Computed values

Within harmonic transition-state theory on RPBE//rev-vdW-DF2, the reaction Ru(PhEt)(chd)* → Ru(cyclo[C(CHCH3)CHCHCHCHCH])(chd)* + H* on Ru(0001) precovered with 3.8 NH per nm² (1.59 nm² cell, PhEt: ethylbenzene, chd: 1,3-cyclohexadiene) (remark: may be too fast, as any rise to the separated fragments isn't counted; the reactant is unbound in this method, so this means little) is found to have a lg(k_fwd/s⁻¹) at 200 °C of 7.4, a lg(k_fwd/s⁻¹) at 300 °C of 8.4 and a lg(k_fwd/s⁻¹) at 400 °C of 9.0.